Calculations on nitrogen segregated at the Ru(0001)∥Si-terminated 3C-SiC(111) coincidence interface (lowest-energy interstitial site, 1 solute per 0.76 nm², 4:3 surface-cell coincidence, twist 30°, SiC strain 1.4% and 1.4%) with r²SCAN (remark: not checked against measurements; an idealized interface, with no sites tried inside the SiC) yield a segregation energy from an interstitial site in bulk Ru (negative if bound) of -1.92 eV.
With ωB97M-V//ωB97X-D3(BJ), we obtain for the dissociation of SnH2F2⁻ into SnHF2 and H⁻ in the gas phase (remark: not checked against measurements) a dissociation energy at 0 K of 3.21 eV.
With B2GP-PLYP-D3(BJ)//ωB97X-D3(BJ), we obtain for gaseous SbO2(OH) (name: hydroxodioxoantimony) (remark: not checked against measurements) a vertical ionization energy of 11.48 eV, an adiabatic ionization energy of 10.96 eV, a vertical electron affinity of 1.57 eV, an adiabatic electron affinity of 2.84 eV and an anion vertical detachment energy of 4.25 eV.
Calculations on HgPdLa in #189 (DFT-r2SCAN optimised crystal structure) with LAK yield a product ρλ of resistivity and mean free path (constant mean free path, along a) of 23.7 ×10⁻¹⁶ Ω m², a product ρλ of resistivity and mean free path (constant mean free path, along c) of 11.9 ×10⁻¹⁶ Ω m² and a product ρλ of resistivity and mean free path (constant mean free path, from the conductivity's mean over directions) of 17.8 ×10⁻¹⁶ Ω m².